Task: estimate the HSE06 hybrid DFT result for a neutral O monovacancy (site 1 of 4) in orthorhombic Sc3GaO6 in Cmc21 (40-atom cell, μ_i = μ_i(pure element)).
Answer: ΔE_f 4.7 eV

Task: estimate the SevenNet-l3i5 (machine-learned potential) result for a neutral Sn-on-Pb antisite defect (site 1 of 2) in orthorhombic Pb3SnS4 in Pmn21 (32-atom cell, μ_i = μ_i(pure element)).
Answer: ΔE_f 0.3 eV

Q: What does DFT (PBEsol) give for a neutral Ca monovacancy in rhombohedral Ca2Pd3Si in R-3m (24-atom cell, μ_i = μ_i(pure element))?
A: The ΔE_f is 1.6 eV.

Task: estimate the PET-OMat-S (machine-learned potential) result for a neutral Ge monovacancy in orthorhombic Cs2GeAs2 in Ibam (30-atom cell, μ_i = μ_i(pure element)).
Answer: ΔE_f 3.1 eV

Q: What does HSE06+D3(BJ) give for a neutral H interstitial defect in monoclinic VMo2NbS8 in Cm (24-atom cell, μ_i = μ_i(pure element)) (remark: doubtful: it includes the strain energy of another functional's geometry)?
A: The ΔE_f is -0.4 eV.

Task: estimate the HSE06 hybrid DFT result for a neutral W vacancy in WMo5C3 in Cm (36-atom cell, from the pure elements) (remark: doubtful: it includes the strain energy of another functional's geometry).
Answer: ΔE_f 2.4 eV

Task: estimate the DFT (PBEsol) result for a neutral Te-on-Sn antisite defect in rhombohedral SnGeSeTe in R3m (28-atom cell, μ_i = μ_i(pure element)) (remark: doubtful).
Answer: ΔE_f 1.6 eV

Q: What does DFT (PBEsol) give for a neutral native H interstitial in hexagonal LaH3O3 (28-atom cell, μ_i = μ_i(pure element))?
A: The ΔE_f is 1.6 eV.

Q: What does MACE-MPA-0 (machine-learned potential) give for a neutral native Ni interstitial in trigonal Hf2Ni3CuAl2 in P3m1 (32-atom cell, μ_i = μ_i(pure element))?
A: The ΔE_f is 0.0 eV.

Task: estimate the HSE06 hybrid DFT result for a neutral Ge monovacancy (site 2 of 2) in tetragonal LuGe2TaO8 in I-4 (24-atom cell, μ_i = μ_i(pure element)).
Answer: ΔE_f 11.1 eV

Q: What does rVV10 give for a neutral S monovacancy (next to 1 Re and 2 W) in orthorhombic W3ReS4Se4 in Pmm2 (24-atom cell, μ_i = μ_i(pure element))?
A: The ΔE_f is 2.5 eV.

Q: What does SevenNet-l3i5+D3(BJ) (machine-learned potential) give for a neutral Bi-on-Pt antisite defect in tetragonal Hf2Pt2InBi in I-42d (24-atom cell, μ_i = μ_i(pure element))?
A: The ΔE_f is 4.2 eV.

Q: What does DFT (PBEsol) give for a neutral O interstitial defect in monoclinic GeSi13C2 in Cm (32-atom cell, μ_i = μ_i(pure element))?
A: The ΔE_f is -3.1 eV.

Task: estimate the PET-OMat-S (machine-learned potential) result for a neutral native N interstitial in orthorhombic Sc3InAl2N6 in Pmmm (48-atom cell, μ_i = μ_i(pure element)).
Answer: ΔE_f 2.3 eV

Q: What does PET-OMat-S (machine-learned potential) give for a neutral Mg-on-In antisite defect (site 1 of 2) in trigonal Mg7In4Sn in P-3m1 (48-atom cell, μ_i = μ_i(pure element))?
A: The ΔE_f is 0.3 eV.

Q: What does DFT (PBEsol) give for a neutral native Ge interstitial in tetragonal Ba2CuGa3Ge4 in P-4m2 (30-atom cell, μ_i = μ_i(pure element))?
A: The ΔE_f is 1.6 eV.